monoclinic Ba$_{2}$GeO$_{2}$S$_{2}$ (P2$_{1}$/m, no. 11) / MACE-MPA-0 (machine-learned potential) / bulk modulus K: 37 GPa